1. Sr2UN3Cl (P63/mmc): r2SCAN meta-GGA computed band gap 0.8 eV